DFT results

## orthorhombic Ba2(CO3)F2 [Pbcn]
r2SCAN results
bulk elastic modulus: 60 GPa

## Cu2Au5Ga [I4/mmm]
r2SCAN results
V/N: 16 Å3/atom